First-principles data

formula; case; method; remark; result
Nb-N cleavage by aqueous HF2⁻ etchant on surface-oxidized Nb nitride (surface cluster model NbO(OH)2-NHNbO(OH)2); explicit solvation by 3 further H2O, 1 mol dm⁻³ etchant, mechanism in which the metal first coordinates the new ligand; ωB97M-V/C-PCM//B3LYP-D4; "this method missed its lab check; the vibrations don't confirm a saddle; the metal has fewer neighbors than in many solids, so may react far more easily than its film; the metal may hold too few waters; ωB97M-V's barriers on metals are below measured ones; forms with a further bridge, which can be much lower, were left out"; "Gibbs energy barrier at 25 °C (largest rise from the reactants or any minimum reached first) 35.6 kJ/mol; log10 of the Eyring rate per bond in s⁻¹ (25 °C, 1 mol/L of etchant) 6.6"
HOAc-aided hydrolytic cleavage of Si-O in SiF3-OSi(OH)3 in water, SiF3-OSi(OH)3 being a cluster model of SiO2; 1 M etchant, 3 more waters treated explicitly, associative channel; ωB97M-V/C-PCM//B3LYP-D4; "this method missed its lab check; a lower path may exist"; "Gibbs energy barrier at 25 °C (largest rise from the reactants or any minimum reached first) 44.5 kJ/mol; log10 of the Eyring rate per bond in s⁻¹ (25 °C, 1 mol/L of etchant) 5.0"
oxidative attack of aqueous ClO⁻ on the Ge–Si bond of the Ge(SiH3)2(OH)–SiH3 cluster model of SiGe; +3 explicit H2O, 1 M etchant, 1-step oxidation, alternative to the lowest route found; ωB97M-V/SMD//B3LYP-D4; "this method missed its lab check; only the oxidant's O transfer was searched, and its Cl transfer may be much faster; ωB97M-V's barriers for Ge and SiGe are far above those from measured etch rates"; Gibbs energy barrier at 25 °C (largest rise from the reactants or any minimum reached first) 39.2 kJ/mol
H2F3⁻-induced splitting of the Si–N bond of the water-solvated silicon nitride cluster Si(NH2)(OH)2-N(SiH3)2; 1 M etchant, 3 more waters treated explicitly, associative channel; r2SCAN-D4/SMD//B3LYP-D4; "this method missed its lab check; probably overstates the barrier, as another protonated group would leave first; ωB97M-V's Si-N barriers are far below those from measured etch rates"; "Gibbs energy barrier at 25 °C (largest rise from the reactants or any minimum reached first, even off the path) 28.7 kJ/mol; log10 of the Eyring rate per bond in s⁻¹ (25 °C, 1 mol/L of etchant) 7.8"
OH⁻-induced Si–C bond scission in Si(OH)3–CH3 (low-k OSG cluster model) in aqueous solution; 1 M etchant, 6 more waters treated explicitly, associative channel; PBE0-D3(BJ)/SMD//B3LYP-D4; "this method missed its lab check; B3LYP-D4 and ωB97M-V disagree, so the saddle may be misplaced"; "Gibbs energy barrier at 25 °C (largest rise from the reactants or any minimum reached first) 143.4 kJ/mol; log10 of the Eyring rate per bond in s⁻¹ (25 °C, 1 mol/L of etchant) -12.3"
acid hydrolysis of the Si-C bond of Si(OH)3-CH2F by H3O⁺ in water (cluster model of an as-deposited or plasma-treated low-k film); 3 extra explicit H2O, [etchant] = 1 M, associative alternative to the lowest pathway found; ωB97M-V/C-PCM//B3LYP-D4; "this method missed its lab check; probably too high, as the hydronium must stay beside the bond"; Gibbs energy barrier at 25 °C (largest rise from the reactants or any minimum reached first) 200.1 kJ/mol
oxidative attack of aqueous HO2⁻ on the Ge–Si bond of the Ge(GeH3)(SiH3)(OH)–SiH3 cluster model of SiGe; 3 addl. explicit H2O, 1 M etchant, alt. path (not lowest found), stepwise oxidation; r2SCAN-D4/SMD//B3LYP-D4; "this method missed its lab check; ωB97M-V's barriers for Ge and SiGe are far above those from measured etch rates"; Gibbs energy barrier at 25 °C (largest rise from the reactants or any minimum reached first) 20.5 kJ/mol
HCl-mediated Ga–As bond scission in the GaAs model cluster Ga(OH)2(H2O)-AsH2 in water; 3 extra waters included explicitly, relative to the preassociated etchant at 1 M, direct path without adduct, other than the lowest found; r2SCAN-D4/SMD//B3LYP-D4; "this method missed its lab check; the metal has fewer neighbors than in many solids, so may react far more easily than its film; the metal may hold too few waters; ωB97M-V's barriers on metals are below measured ones"; Gibbs energy barrier at 25 °C (largest rise from the reactants or any minimum reached first) 76.6 kJ/mol
OH⁻-induced splitting of Si(GeH3)(OH)2-GeH3 (SiGe model cluster) at its Si–Ge bond under aqueous conditions; 1 M etchant, 6 more waters treated explicitly, associative channel; LC-ωPBE-D3(BJ)/SMD//B3LYP-D4; "this method missed its lab check; ωB97M-V's barriers for Ge and SiGe are far above those from measured etch rates"; "Gibbs energy barrier at 25 °C (largest rise from the reactants or any minimum reached first) 56.6 kJ/mol; log10 of the Eyring rate per bond in s⁻¹ (25 °C, 1 mol/L of etchant) 2.9"
the aqueous cleavage of the Si-Si bond of Si(OH)3-SiH2CH3 (a cluster model of carbon-doped silicon) by HF; 3 further explicit waters, etchant at 1 mol/L, associative path; DLPNO-CCSD(T)/CBS//B3LYP-D4 plus ωB97M-V/SMD solvation; this method missed its lab check; "Gibbs energy barrier at 25 °C (largest rise from the reactants or any minimum reached first) 112.5 kJ/mol; log10 of the Eyring rate per bond in s⁻¹ (25 °C, 1 mol/L of etchant) -6.9"
HF2⁻-induced splitting of AlCl2(H2O)-OAl(OH)2(H2O) (Al2O3 model cluster) at its Al–O bond under aqueous conditions; explicit solvation by 3 further H2O, 1 mol dm⁻³ etchant, mechanism in which the metal first coordinates the new ligand; LC-ωPBE-D3(BJ)/SMD//B3LYP-D4; "this method missed its lab check; the metal has fewer neighbors than in many solids, so may react far more easily than its film; the metal may hold too few waters; ωB97M-V's barriers on metals are below measured ones; forms with a further bridge, which can be much lower, were left out"; "Gibbs energy barrier at 25 °C (largest rise from the reactants or any minimum reached first) 32.7 kJ/mol; log10 of the Eyring rate per bond in s⁻¹ (25 °C, 1 mol/L of etchant) 7.1"
Si–N bond cleavage in the silicon nitride cluster model Si(NHSiH3)F2-NHSiH3 by F⁻ with NH4⁺ in aqueous solution; 3 additional explicit water molecules, 1 M preassociated etchant, alternative associative pathway, not the lowest path found; ωB97M-V/C-PCM//B3LYP-D4; "this method missed its lab check; ωB97M-V's Si-N barriers are far below those from measured etch rates"; Gibbs energy barrier at 25 °C (largest rise from the reactants or any minimum reached first) 59.6 kJ/mol
aqueous cleavage of the Ge-Ge bond of Ge(OGeH3)3-GeH3 (a cluster model of germanium under its native oxide) by F⁻; 1 M etchant, 3 more waters treated explicitly, associative channel; LC-ωPBE-D3(BJ)/SMD//B3LYP-D4; "this method missed its lab check; rough, as its top isn't a saddle; ωB97M-V's barriers for Ge and SiGe are far above those from measured etch rates"; "Gibbs energy barrier at 25 °C (largest rise from the reactants or any minimum reached first) 155.0 kJ/mol; log10 of the Eyring rate per bond in s⁻¹ (25 °C, 1 mol/L of etchant) -14.4"
aqueous-phase Br2 oxidation of the Si(SiH3)(OH)2-SiH3 cluster model of Si at its Si-Si bond; concerted oxidation with 3 additional explicit waters, etchant concentration 1 mol L⁻¹; LC-ωPBE-D3(BJ)/SMD//B3LYP-D4; this method missed its lab check; "Gibbs energy barrier at 25 °C (largest rise from the reactants or any minimum reached first) 79.1 kJ/mol; log10 of the Eyring rate per bond in s⁻¹ (25 °C, 1 mol/L of etchant) -1.1"
rupture of the Hf-O bond in Hf(OH)3-OY(OH)2(H2O), a doped or mixed HfO2 cluster model, by HF (aq); explicit solvation by 3 further H2O, 1 mol dm⁻³ etchant, mechanism in which the metal first coordinates the new ligand; r2SCAN-D4/SMD//B3LYP-D4; "this method missed its lab check; a structure keeps a stray imaginary mode; the metal has fewer neighbors than in many solids, so may react far more easily than its film; the metal may hold too few waters; ωB97M-V's barriers on metals are below measured ones; forms with a further bridge, which can be much lower, were left out"; "Gibbs energy barrier at 25 °C (largest rise from the reactants or any minimum reached first) 50.4 kJ/mol; log10 of the Eyring rate per bond in s⁻¹ (25 °C, 1 mol/L of etchant) 4.0"
the aqueous oxidation of the Si-Si bond of SiF-Si at a corner of a ten-atom cage cut from silicon and capped with H, as on a (111) face (a cluster model of silicon) by H2O2 with HCl; 3 further explicit waters, etchant at 1 mol/L, its parts already together, multistep oxidation; PBE0-D3(BJ)/SMD//B3LYP-D4; this method missed its lab check; "Gibbs energy barrier at 25 °C (largest rise from the reactants or any minimum reached first) 91.9 kJ/mol; log10 of the Eyring rate per bond in s⁻¹ (25 °C, 1 mol/L of preassociated etchant) -3.3"